DFT results

the transition state of the gas-phase silylation Mo(N(CH3)2)4 + SiH4 → Mo(N(CH3)2)3(SiH3) + HN(CH3)2 (triplet path) was studied in ωB97X-D3(BJ), where its breaking Mo–N bond length equals 2.11 angstrom, its Mayer bond order for the Mo-N bond being cleaved equals 0.51, its breaking H–Si bond length equals 1.76 angstrom, its Mayer bond order for the H-Si bond being cleaved equals 0.54, its length of the forming Mo–Si bond equals 2.94 angstrom and its Mayer bond order of the incipient Mo···Si bond equals 0.43. Within ωB97X-D3(BJ), the gas-phase ligand exchange MoH2Cp2 + SiH3N(CH3)2 → MoH(N(CH3)2)Cp2 + SiH4 is found to have a Mo-N bond length in the first product (bond formed by the reaction) of 2.06 angstrom, a Mayer bond index for the Mo-N bond formed in the first product of 0.84, a net atomic charge of Mo in the first product by Hirshfeld partitioning of 0.48 e, a new Si–H bond length in the second product of 1.48 angstrom, a MBO of the newly formed Si–H bond in product 2 of 0.96 and a Hirshfeld charge on Si in the second product of 0.29 e. Within ωB97X-D3(BJ), gaseous Mo(NH2)3⁻ (triplet, anion of: triamidomolybdenum) is found to have a center-to-ligand Mo-N separation of 1.980 angstrom and a θ_N-Mo-N of 120 deg. Within ωB97X-D3(BJ), the gas-phase reaction MoOF4 + N2H4 → MoO(NH2NH)F3 + HF is found to have a Mo-N bond length in the first product (bond formed by the reaction) of 1.97 angstrom, a Mayer bond index for the Mo-N bond formed in the first product of 1.54, a net atomic charge of Mo in the first product by Hirshfeld partitioning of 0.97 e, a new H–F bond length in the second product of 0.93 angstrom and a MBO of the newly formed H–F bond in product 2 of 0.97.